Simulation summary

crystal; symmetry; system; method; remark; ionization potential (IP) [eV]; expt.
orthorhombic CsErSiS4; P2_12_12_1; (001) facet, Cs-terminated, with S beneath, from the bulk band edges; HSE06; 4f levels left out; 4.3; -
BaSn3O4; P-62c; (21-30) surface, ending in Sn over Sn, SnO2 (out of Sn2O2) and 2 O, from the bulk band edges; r²SCAN; -; 5.1; -
monoclinic FeNbO4; P2/c; (010) surface, ending in 2 O over Fe, from the bulk band edges; HSE06; -; 7.9; -
hexagonal BaCaAs2; P-6m2; (10-11) facet, terminated by a half-occupied layer of As, with Ba beneath, from the bulk band edges; r2SCAN+rVV10; -; 3.6; -
triclinic Ba2Ru7O18; P-1; (010) facet, O-terminated, with RuO and O beneath, from the bulk band edges; r²SCAN; -; 5.4; -
tetragonal CrMoO4F; P4/nmm; (101) facet, terminated by a half-occupied layer of O, with a half-occupied layer of F, a half-occupied layer of O and Mo beneath, from the bulk band edges; r2SCAN+U; -; 8.4; -
orthorhombic CsLa2CuSe4; Cmcm; (001) facet, Se-terminated, with La beneath, from the bulk band edges; HSE06; -; 5.5; -
cubic CsBC3BrF9; P2_13; (110) facet, terminated by F (out of CF), with a half-occupied layer of F, a half-occupied layer of F, a half-occupied layer of F, F, C (out of CF) and C beneath, from the bulk band edges; HSE06; -; 8.6; -
SrP7; P21/c; (10-2) surface, ending in Sr over P, from the bulk band edges; HSE06; -; 4.3; -
orthorhombic Ga2SnO4; Ama2; (010) facet, Sn-terminated, with 2 O beneath, from the bulk band edges; HSE06; -; 6.2; -
ilmenite-type ZnSiO3; R-3; (11-23) surface, ending in Zn over 2 O, from the bulk band edges; r²SCAN; -; 6.9; -
monoclinic BaCoN3; C2/m; (001) facet, N-terminated, with N beneath, from the bulk band edges; HSE06; -; 4.5; -
Sc3MoO7; C2221; (110) surface, ending in O over 2 O and 2 Sc, from the bulk band edges; HSE06; -; 5.8; -
rhombohedral SnGe7Te8; R3m; (01-15) facet, Sn-terminated, with 3 Ge beneath, from the bulk band edges; HSE06; -; 4.3; -
orthorhombic BaTe2 (barium ditelluride); Pnma; (001) facet, Te-terminated, with Te beneath, from the bulk band edges; r2SCAN+rVV10; -; 5.4; -
monoclinic Sr3W2O9; C2/c; (001) facet, Sr-terminated, with 3 O beneath, from the bulk band edges; r²SCAN; -; 5.5; -
cubic Ca3SiO; Pm-3m; (110) facet, terminated by a half-occupied layer of Ca, with CaSiO beneath, from the bulk band edges; r²SCAN; The ionisation energy lies outside the usual range, so it may be wrong; 1.6; -
tetragonal K4OBr2; I4/mmm; (001) facet, K-terminated, with Br beneath, from the bulk band edges; HSE06; -; 3.3; -
hexagonal La3AlTiS7; P6_3; (10-10) facet, S-terminated, with S and La beneath, from the bulk band edges; r²SCAN; -; 4.3; -
melilite-type Y2Be2GeO7; -; (101) facet, Y-terminated, with O beneath, from the bulk band edges; r²SCAN; -; 6.8; -
orthorhombic GeSe2 (germanium diselenide); Fdd2; (010) facet, Ge-terminated, with Se beneath, from the bulk band edges; r2SCAN+rVV10; -; 5.8; -
monoclinic VF4 (vanadium tetrafluoride); P2_1/c; (100) facet, F-terminated, with F and V beneath, from the bulk band edges; HSE06; -; 10.4; -
triclinic Cs3MnO3; P-1; (001) facet, O-terminated, with Cs beneath, from the bulk band edges; HSE06; The ionisation energy lies outside the usual range, so it may be wrong; 2.3; -
MgP2; P43212; (101) surface, ending in Mg (out of MgP) over P (out of MgP) and P, from the bulk band edges; r²SCAN; -; 5.2; -
chalcopyrite InGaAs2; -; (101) facet, terminated by a half-occupied layer of As, with Ga beneath, from the bulk band edges; HSE06; -; 4.9; -
cubic NiO (nickel oxide); Fm-3m; (110) facet, NiO-terminated, with NiO beneath, from the bulk band edges; HSE06; -; 6.2; NiO (Fm-3m): ionisation energy = 5.4 eV
orthorhombic antiperovskite Ca3GeO; Pnma; (100) facet, Ca-terminated, with CaGeO beneath, from the bulk band edges; r²SCAN; The ionisation energy lies outside the usual range, so it may be wrong; 1.8; -
tetragonal Na2PdCl4 (sodium tetrachloropalladate); P4/ncc; (001) facet, PdCl4-terminated, with 4 Na beneath, from the bulk band edges; HSE06; -; 7.9; -
monoclinic Cu2SiSe3; Cc; (010) facet, CuSiSe2-terminated, with CuSe beneath, from the bulk band edges; HSE06; -; 5.5; -
Ag2ZnAlF7 weberite; -; (011) facet, terminated by 2 F, with F beneath, from the bulk band edges; HSE06; -; 8.4; -
orthorhombic Mg2CdTeSe2; Cmc2_1; (100) facet, MgSe-terminated, with MgSe beneath, from the bulk band edges; r2SCAN+rVV10; -; 6.3; -
tetragonal Cs2PtCl4 (cesium tetrachloroplatinate); P4/mmm; (100) facet, terminated by a half-occupied layer of Cs, with 2 Cl beneath, from the bulk band edges; r2SCAN+rVV10; -; 4.4; -